- monoclinic Mo1 O4 Zr1 (P2_1, #4): PBEsol formation energy -2.63 eV per atom
- rhombohedral Bi1 Ge1 Sb1 Te4 (R3m, #160): LDA formation energy -0.01 eV per atom
- orthorhombic N2 O3 Si3 (Cmc2_1, #36): PBE+D3 (remark: doubtful: it includes the strain energy of another functional's geometry) formation energy -1.69 eV per atom
- hexagonal Br2 Mo1 N2 Ta1 (P-6m2, #187): r²SCAN (remark: doubtful: it includes the strain energy of another functional's geometry) formation energy -0.09 eV per atom
- rhombohedral ordered ZnSn0.5Ge0.5O3 (R3, #146): r²SCAN (remark: doubtful: it includes the strain energy of another functional's geometry) formation energy -1.71 eV per atom
- orthorhombic ordered Sn0.5Si0.5O2 (C222_1, #20): PBEsol formation energy -2.11 eV per atom
- hexagonal C1 In1 Nb1 Sc1 (P-6m2, #187): PBEsol formation energy -0.62 eV per atom
- tetragonal Co4 Ni3 (I4/mmm, #139): SCAN (remark: doubtful: it includes the strain energy of another functional's geometry) formation energy -0.02 eV per atom
- tetragonal Ba1 Pt2 Se3 (P4_12_12, #92): SevenNet-l3i5 (machine-learned potential) formation energy -0.90 eV per atom
- ZrSnTe4 (P-3m1): r2SCAN+rVV10 formation energy -0.60 eV per atom
- fluorite ZrO2: LAK formation energy -3.76 eV per atom; vs lab value: ZrO2 (baddeleyite, P21/c): formation enthalpy = -1101 kJ/mol (298.15 K)
- rhombohedral ordered Mg1.5Cd0.5Sn0.5Si0.5O4 (R3m, #160): MACE-MPA-0 (machine-learned potential) formation energy -2.34 eV per atom